Computed values

With PBEsol on HSE06 geometries, we obtain for a defect pair of a Hf dopant on an Al site and a Si dopant on an Al site in θ-aluminum oxide in C2/m (charge +1, spin 1/2, on the Al site with 4 O at a mean 1.77 Å and the Al site with 6 O at a mean 1.93 Å, about Cs symmetry, nucleus: O with 1 Si at 1.63 Å and 2 Al at 1.97 Å, 3.4 Å from the atom with the most spin) (remark: this charge is never the stable one) a ¹⁷O A_iso of -37.9 MHz, a ¹⁷O anisotropic HFCC A_aniso (A∥ = A_iso + 2A_aniso) of -2.06 MHz, an electric quadrupole interaction constant eQV_zz/h of O-17 of -3.62 MHz and a Voronoi spin population of the atom of 0.038 electrons. Calculations on S on O's site next to interstitial Cu in monoclinic HfO2 in P21/c (charge +2, spin 1/2, on the O site with 3 Hf at a mean 2.08 Å, about C1 symmetry, nucleus: O with 1 Cu at 1.93 Å and 3 Hf at 2.12 to 2.26 Å, 1.93 Å from the atom with the most spin) with r2SCAN on HSE06 geometries (remark: in a test radical the isotropic part was over 25% off the all-electron value) yield a ¹⁷O A_iso of -39.9 MHz and a ¹⁷O anisotropic HFCC A_aniso (A∥ = A_iso + 2A_aniso) of -15.7 MHz. With HSE06, we obtain for La on Zr's site next to N on O's site in monoclinic ZrO2 in P21/c (charge -1, spin 1/2, on the O site with 4 Zr at a mean 2.21 Å, about C1 symmetry, nucleus: O with 4 Zr at 2.12 to 2.36 Å, 2.6 Å from the atom with the most spin) (remark: this charge is never the stable one) a ¹⁷O A_iso of -14.4 MHz, a ¹⁷O anisotropic HFCC A_aniso (A∥ = A_iso + 2A_aniso) of -5.62 MHz, an electric quadrupole interaction constant eQV_zz/h of O-17 of -0.85 MHz, a ηQ of 0.68, a Voronoi spin population of the atom of 0.032 electrons and a Ns↑ − Ns↓ in the atom's PAW sphere of 0.002 electrons.